Within HSE06, the monoclinic P21/c phase of HfO2 with 12.5% substitutional V on the cation sublattice, compensated by vacancies on 3.12% of the same sublattice (zero external stress, random alloy modelled by one Hf27V4O64 SQS) (remark: not checked against measurements) is found to have a pseudocubic lattice parameter, shortest axis of 5.087 angstrom, a median of the three pseudocubic lattice parameters of 5.115 angstrom and a longest pseudocubic lattice parameter of 5.341 angstrom.
Within r2SCAN+rVV10, Al-doped, O-deficient tetragonal HfO2 (P42/nmc) with Al on 12.5% of cation sites and compensating vacancies on 3.12% of O sites (zero external stress, random alloy modelled by one Hf28Al4O62 SQS) (remark: not checked against measurements; the tetragonal cell is distorted, and is tetragonal only on average) is found to have a pseudocubic lattice parameter, shortest axis of 5.022 angstrom, a median of the three pseudocubic lattice parameters of 5.052 angstrom and a longest pseudocubic lattice parameter of 5.174 angstrom.